{"formula": "rocksalt tungsten mononitride", "xc": "RPA@r2SCAN", "remark": "doubtful: it includes the strain energy of another functional's geometry", "relative energy E_rel vs. the WC-type polymorph [meV/atom]": 371.5}